formula  symmetry  theory  mass density [g/cm^3]  energy above the convex hull of competing phases [meV per atom]
hexagonal Cr₇Ag₃O₁₂  P6₃/mcm  r²SCAN+U  5.96  53